We ran r2SCAN-D4//ωB97X-D3(BJ) on the gas-phase dissociative ionization e⁻ + AlO2 → AlO + O⁺ + 2 e⁻ (remark: not checked against measurements) and found that its thermodynamic energy threshold E_thr at 0 K is 17.72 eV. We ran PBE0-D3(BJ)//ωB97X-D3(BJ) on the gas-phase ion-pair formation e⁻ + nOctSH → CH2CH2CH2CH2CH2CH2SH⁻ (rearranged) + C2H5⁺ + e⁻ (parent molecule: 1-octanethiol) (remark: not checked against measurements) and found that its thermodynamic energy threshold E_thr at 0 K is 9.34 eV. We ran CCSD(T)//ωB97X-D3(BJ) on the gas-phase dissociative ionization e⁻ + AlCl2(NMe3) → AlCl(NMe3) + Cl⁺ + 2 e⁻ (remark: not checked against measurements) and found that its thermodynamic energy threshold E_thr at 0 K is 16.68 eV. When the gas-phase dissociative electron attachment e⁻ + tBuBr → CH3CBrCH3⁻ + CH3 (parent molecule: tert-butyl bromide) is calculated with PBE0-D3(BJ)//ωB97X-D3(BJ) (remark: not checked against measurements), the thermodynamic energy threshold E_thr at 0 K is 3.02 eV. We ran CCSD(T)//ωB97X-D3(BJ) on the gas-phase ion-pair formation e⁻ + WF2(NH2) → WF2⁺ + NH2⁻ + e⁻ (remark: not checked against measurements; a ground state's spin is unsure) and found that its thermodynamic energy threshold E_thr at 0 K is 11.61 eV. When the gas-phase dissociative ionization e⁻ + BMe2Cl → BMeCl⁺ + CH3 + 2 e⁻ is calculated with ωB97M-V//ωB97X-D3(BJ) (remark: not checked against measurements), the thermodynamic energy threshold E_thr at 0 K is 11.08 eV. When the gas-phase dissociative ionization e⁻ + HfMeCl3 → HfMeCl2 + Cl⁺ + 2 e⁻ is calculated with CCSD(T)//ωB97X-D3(BJ) (remark: not checked against measurements), the thermodynamic energy threshold E_thr at 0 K is 18.30 eV. We ran r2SCAN-D4//ωB97X-D3(BJ) on the gas-phase DEA channel Zr(NH2)2 + e⁻ → Zr(NH2) + NH2⁻ (remark: not checked against measurements; a ground state's spin is unsure) and found that its thermodynamic energy threshold E_thr at 0 K is 3.74 eV. When electron-impact polar dissociation of AlI gas to I⁻ + Al⁺ is calculated with ωB97M-V//ωB97X-D3(BJ) (remark: not checked against measurements), the thermodynamic energy threshold E_thr at 0 K is 6.43 eV. We ran ωB97M-V//ωB97X-D3(BJ) on the gas-phase dissociative ionization e⁻ + TiCp2Me → TiCpMe⁺ + Cp + 2 e⁻ (remark: not checked against measurements) and found that its thermodynamic energy threshold E_thr at 0 K is 10.11 eV. We ran ωB97M-V//ωB97X-D3(BJ) on the gas-phase electron-impact dissociative ionization CaH + e⁻ → Ca⁺ + H + 2e⁻ (remark: not checked against measurements) and found that its thermodynamic energy threshold E_thr at 0 K is 7.82 eV. When the gas-phase dissociative ionization e⁻ + AlH2(OSiMe3) → AlH(OSiMe3) + H⁺ + 2 e⁻ is calculated with ωB97M-V//ωB97X-D3(BJ) (remark: not checked against measurements), the thermodynamic energy threshold E_thr at 0 K is 17.09 eV. We ran ωB97M-V//ωB97X-D3(BJ) on the gas-phase ion-pair formation e⁻ + GeMeF2 → GeMeF⁺ + F⁻ + e⁻ (remark: not checked against measurements) and found that its thermodynamic energy threshold E_thr at 0 K is 9.48 eV. When the gas-phase ion-pair formation e⁻ + Nb(NtBu)(OH)3 → Nb(OH)3⁻ + NtBu⁺ (rearranged) + e⁻ is calculated with ωB97M-V//ωB97X-D3(BJ) (remark: not checked against measurements), the thermodynamic energy threshold E_thr at 0 K is 11.20 eV. When the gas-phase dissociative electron attachment e⁻ + CF3OCF=CF2 → CF2CFO⁻ + CF3 (parent molecule: perfluoro(methyl vinyl ether)) is calculated with PBE0-D3(BJ)//ωB97X-D3(BJ) (remark: not checked against measurements), the thermodynamic energy threshold E_thr at 0 K is 0.26 eV. We ran B2GP-PLYP-D3(BJ)//ωB97X-D3(BJ) on the gas-phase ion-pair formation e⁻ + SeEtCl → SeCl⁻ + C2H5⁺ + e⁻ (remark: not checked against measurements) and found that its thermodynamic energy threshold E_thr at 0 K is 8.26 eV. When the gas-phase dissociative electron attachment e⁻ + GeH(OMe)2 → Ge(OMe)2 + H⁻ is calculated with ωB97M-V//ωB97X-D3(BJ) (remark: not checked against measurements), the thermodynamic energy threshold E_thr at 0 K is 0.26 eV. We ran B2GP-PLYP-D3(BJ)//ωB97X-D3(BJ) on the gas-phase ion-pair formation e⁻ + SbMe2 → SbMe⁺ + CH3⁻ + e⁻ (remark: not checked against measurements) and found that its thermodynamic energy threshold E_thr at 0 K is 10.16 eV. When the gas-phase dissociative electron attachment e⁻ + PO(OMe) → PO + OCH3⁻ is calculated with ωB97M-V//ωB97X-D3(BJ) (remark: not checked against measurements), the thermodynamic energy threshold E_thr at 0 K is 2.86 eV. When the gas-phase dissociative electron attachment e⁻ + OsOCl → OsO⁻ + Cl is calculated with ωB97M-V//ωB97X-D3(BJ) (remark: not checked against measurements), the thermodynamic energy threshold E_thr at 0 K is 2.56 eV. When the electron-induced dipolar dissociation of gaseous SnCl(NH2)3 into Cl⁻ and Sn(NH2)3⁺ is calculated with ωB97M-V//ωB97X-D3(BJ) (remark: not checked against measurements; a structure keeps a stray imaginary mode), the thermodynamic energy threshold E_thr at 0 K is 6.92 eV. When electron ionization of gaseous Ge(OH)4 with neutral loss of Ge(OH)3 to leave OH⁺ and 2 free electrons is calculated with CCSD(T)//ωB97X-D3(BJ) (remark: not checked against measurements), the thermodynamic energy threshold E_thr at 0 K is 17.53 eV. When the electron-induced loss of a singly charged hydrogen cation from gas-phase SiH3(OAc) leaving neutral SiH2(OAc) and 2 free electrons is calculated with r2SCAN-D4//ωB97X-D3(BJ) (remark: not checked against measurements), the thermodynamic energy threshold E_thr at 0 K is 17.38 eV. When the gas-phase ion-pair formation e⁻ + FeCp(OH) → Fe(OH)⁺ + Cp⁻ + e⁻ is calculated with r2SCAN-D4//ωB97X-D3(BJ) (remark: not checked against measurements), the thermodynamic energy threshold E_thr at 0 K is 9.55 eV. When the gas-phase dissociative electron attachment e⁻ + SnH2(AsH3) → SnH(AsH3)⁻ + H is calculated with PBE0-D3(BJ)//ωB97X-D3(BJ) (remark: not checked against measurements), the thermodynamic energy threshold E_thr at 0 K is 1.70 eV. We ran r2SCAN-D4//ωB97X-D3(BJ) on the gas-phase dissociative electron attachment e⁻ + MoO(OEt) → MoO + OEt⁻ (remark: not checked against measurements) and found that its thermodynamic energy threshold E_thr at 0 K is 2.86 eV. We ran CCSD(T)//ωB97X-D3(BJ) on PCl3⁻ formation by electron attachment to gas-phase POCl3 with loss of a neutral oxygen atom (remark: not checked against measurements) and found that its thermodynamic energy threshold E_thr at 0 K is 3.98 eV. We ran B2GP-PLYP-D3(BJ)//ωB97X-D3(BJ) on dissociative electron attachment to gas-phase MnI(CO)2 yielding I⁻ and Mn(CO)2 (remark: not checked against measurements; spin-contaminated) and found that its thermodynamic energy threshold E_thr at 0 K is -0.19 eV. When dissociative electron ionisation of an isolated TaH2Cl3 molecule into TaH2Cl2⁺, atomic chlorine and 2 outgoing electrons is calculated with PBE0-D3(BJ)//ωB97X-D3(BJ) (remark: not checked against measurements), the thermodynamic energy threshold E_thr at 0 K is 11.90 eV. When dissociative electron attachment to gas-phase SiCl3(OCH2CF3) yielding Cl⁻ and SiCl2(OCH2CF3) is calculated with r2SCAN-D4//ωB97X-D3(BJ) (remark: not checked against measurements), the thermodynamic energy threshold E_thr at 0 K is 1.08 eV. We ran PBE0-D3(BJ)//ωB97X-D3(BJ) on the gas-phase ion-pair formation e⁻ + Se(NHMe)2 → Se(NHMe)⁻ + NHMe⁺ (rearranged) + e⁻ (remark: not checked against measurements) and found that its thermodynamic energy threshold E_thr at 0 K is 6.85 eV. When the gas-phase ion-pair formation e⁻ + RhMeF2 → RhF2⁻ + CH3⁺ + e⁻ is calculated with CCSD(T)//ωB97X-D3(BJ) (remark: not checked against measurements), the thermodynamic energy threshold E_thr at 0 K is 9.04 eV.